Si6Sn2CGe3 in #42 by r2SCAN → volume 21.7 Å³ per atom
Hf3Se5Te in #146 by r2SCAN+D3(BJ) → hole mass (harmonic mean over directions) 0.258 m_e
GaPt2Mn in #123 by SevenNet-0 (machine-learned potential) (remark: not the ground state; without LO-TO splitting) → highest zone-center phonon frequency 164 cm⁻¹
V2ZrTiSi2 in #107 by PBEsol → formation energy -0.73 eV per atom